Q: What does r2SCAN molecular dynamics give for one impact of a neutral 50 eV Ar atom on restructured amorphous Si3N4 with fluorine and NH (off-normal angle 30°, line of incidence missing N at 1.0 Å below the top by 0.63 Å and H at 0.8 Å below the top by 1.27 Å, substrate at 0 K, z measured downward from the highest host atom, z < 0 above) (remark: one trajectory, not a mean; a learned potential made the glass)?
A: The potential energy gained by the system at time 0.8 fs is 0.00 eV, the potential energy gained by the system at time 5 fs is 0.07 eV, the potential energy gained by the system at time 9.2 fs is 0.30 eV, the potential energy gained by the system at time 13.4 fs is 0.89 eV, the potential energy gained by the system at time 17.7 fs is 3.31 eV and the potential energy gained by the system at time 22.2 fs is 11.50 eV.

Q: What does r2SCAN molecular dynamics give for one impact of a neutral 25 eV Ar atom on α-cristobalite SiO2(101) with 4.9 single silanols per nm² (incident along the normal, aimed at a point 0.1 Å from the highest Si atom, on a line that passes 0.87 Å from O at the top and 1.68 Å from H 0.1 Å above the top, slab at 0 K, depths below the host's highest atom, negative above it) (remark: the total energy wasn't well conserved; one trajectory, not a mean)?
A: The potential energy gained by the system at time 1.2 fs is 0.00 eV, the potential energy gained by the system at time 7.1 fs is 0.16 eV, the potential energy gained by the system at time 13 fs is 1.57 eV, the potential energy gained by the system at time 20.4 fs is 6.62 eV, the potential energy gained by the system at time 28.4 fs is 4.40 eV and the potential energy gained by the system at time 39.4 fs is 10.54 eV.

Q: What does r2SCAN molecular dynamics give for the recoil ejection of Hf from the surface of rearranged form of bare monoclinic HfO2(001), then modified (O replaced by 2 Cl: 2.8 per nm²) (kick along the outward normal to the Hf atom, which has 4 Hf-O and 2 Hf-Cl bonds to the surface and lies 3.39 Å below the highest atom, 1.06 nm² cell at 0 K, one trajectory after a recoil of 15.22 eV) (remark: may be off, as the trajectory didn't conserve energy well)?
A: The potential energy gained by the system at time 14.43 fs is 2.44 eV, the potential energy gained by the system at time 27.44 fs is 4.71 eV, the potential energy gained by the system at time 45.32 fs is 6.13 eV, the potential energy gained by the system at time 69.32 fs is 8.76 eV, the potential energy gained by the system at time 96.31 fs is 10.02 eV and the potential energy gained by the system at time 135.31 fs is 10.36 eV.

Task: estimate the r2SCAN molecular dynamics result for the recoil ejection of I from the surface of Si(100)(2×1) with H–Si–Si–H dimers after replacement of H by I to a coverage of 0.8 × 10¹⁴ atoms/cm² (one trajectory with 4.331 eV imparted along the outward normal to the topmost atom, I, held to the surface by 1 I-Si bond, 1.18 nm² surface cell at 0 K).
Answer: potential energy gained by the system at time 20.59 fs 0.55 eV, potential energy gained by the system at time 42.59 fs 1.32 eV, potential energy gained by the system at time 71.19 fs 2.25 eV, potential energy gained by the system at time 104.19 fs 3.00 eV and potential energy gained by the system at time 148.19 fs 3.27 eV

Task: estimate the r2SCAN molecular dynamics result for one impact of a neutral 35 eV Ar atom on bare (100)-oriented TiN surface (normal incidence, aimed 0.1 Å from the center of the widest gap in the top layer, impact parameters 1.40 and 1.58 Å to two top-layer N atoms, slab temperature 0 K, depth measured from the topmost host atom (negative above it)) (remark: one trajectory, not a mean).
Answer: potential energy gained by the system at time 234.7 fs 11.44 eV

Q: What does r2SCAN molecular dynamics give for the recoil ejection of SiH2 from the surface of Si0.5Ge0.5(100)-(2×1), with one H on each dimer atom, then modified (added HF: 2.4 per nm²) (kick along the outward normal to the group SiH2 as a whole, which has 2 Si-Ge bonds to the surface and whose Si lies 2.95 Å below the highest atom, 1.22 nm² cell at 0 K, one trajectory after a recoil of 5.216 eV)?
A: The potential energy gained by the system at time 145.3 fs is 4.49 eV, the potential energy gained by the system at time 178.3 fs is 4.39 eV, the potential energy gained by the system at time 214.3 fs is 4.35 eV, the potential energy gained by the system at time 253.3 fs is 4.45 eV and the potential energy gained by the system at time 296.8 fs is 4.69 eV.

Q: What does r2SCAN molecular dynamics give for one impact of a neutral 50 eV Ar atom on adsorbate-free Mo(110) (normal impact, aim point at in-plane distances of 1.56 and 1.68 Å from two outermost-layer Mo atoms, sample at 0 K, depths referenced to the topmost host atom, negative outward) (remark: one trajectory, not a mean)?
A: The potential energy gained by the system at time 27.9 fs is 21.35 eV, the potential energy gained by the system at time 34.2 fs is 21.27 eV, the potential energy gained by the system at time 38.5 fs is 29.26 eV, the potential energy gained by the system at time 48.8 fs is 14.07 eV, the potential energy gained by the system at time 75.6 fs is 22.62 eV and the potential energy gained by the system at time 111.1 fs is 30.44 eV.

Q: What does r2SCAN molecular dynamics give for the recoil ejection of MoO from the surface of monolayer of MoS2, then modified (S replaced by 2 O: 8.6 per nm²) (11.96 eV recoil along the outward surface normal applied to MoO as a unit, bridging ligands included, 3 Mo-S, 3 Mo-O and 1 O-Mo surface bonds, Mo 3.35 Å beneath the topmost atom, 1.40 nm² supercell, T = 0 K, single MD trajectory)?
A: The potential energy gained by the system at time 13.24 fs is 2.04 eV, the potential energy gained by the system at time 24.29 fs is 3.24 eV, the potential energy gained by the system at time 39.13 fs is 4.19 eV, the potential energy gained by the system at time 55.26 fs is 5.19 eV, the potential energy gained by the system at time 71.91 fs is 6.27 eV and the potential energy gained by the system at time 95.89 fs is 7.87 eV.

Q: What does r2SCAN molecular dynamics give for the recoil ejection of Ge from the surface of initially bare Ge(100), with buckled dimers (p(2×2)), then modified (added O: 1.6 per nm²) (kick along the outward normal to the Ge atom, which has 3 Ge-Ge and 2 Ge-O bonds to the surface and lies 0.82 Å below the highest atom, 1.28 nm² cell at 0 K, one trajectory after a recoil of 5.984 eV)?
A: The potential energy gained by the system at time 14.63 fs is 0.95 eV, the potential energy gained by the system at time 27.8 fs is 1.99 eV, the potential energy gained by the system at time 45.05 fs is 2.15 eV, the potential energy gained by the system at time 62.99 fs is 2.40 eV, the potential energy gained by the system at time 83.99 fs is 3.34 eV and the potential energy gained by the system at time 110.99 fs is 4.20 eV.

Q: What does r2SCAN molecular dynamics give for one impact of a neutral 25 eV Ar atom on bare Cu(111) (incident along the normal, on a line that passes 1.39 Å from Cu at the top and 1.43 Å from Cu at the top, slab at 0 K, depths below the host's highest atom, negative above it) (remark: one trajectory, not a mean)?
A: The potential energy gained by the system at time 528 fs is 6.72 eV.

Task: estimate the r2SCAN molecular dynamics result for one impact of a neutral 25 eV Ar atom on bare Ru(0001) (incident along the normal, on a line that passes 1.49 Å from Ru at the top and 1.54 Å from Ru at the top, slab at 0 K, depths below the host's highest atom, negative above it) (remark: one trajectory, not a mean).
Answer: potential energy gained by the system at time 36.4 fs 17.18 eV, potential energy gained by the system at time 74.8 fs 13.75 eV, potential energy gained by the system at time 95.2 fs 14.16 eV, potential energy gained by the system at time 113.2 fs 17.17 eV, potential energy gained by the system at time 147.4 fs 12.65 eV and potential energy gained by the system at time 164.4 fs 11.04 eV

Q: What does r2SCAN molecular dynamics give for the recoil ejection of Mg from the surface of initially bare MgO(100), then modified (O replaced by 2 Cl: 0.7 per nm²) (kick along the outward normal to the Mg atom, which has 4 Mg-O and 1 Mg-Cl bonds to the surface and lies 2.45 Å below the highest atom, 1.41 nm² cell at 0 K, one trajectory after a recoil of 12.66 eV)?
A: The potential energy gained by the system at time 5.43 fs is 0.80 eV, the potential energy gained by the system at time 11.16 fs is 2.42 eV, the potential energy gained by the system at time 16.38 fs is 3.96 eV, the potential energy gained by the system at time 23.49 fs is 5.89 eV, the potential energy gained by the system at time 32.1 fs is 7.84 eV and the potential energy gained by the system at time 40.68 fs is 8.99 eV.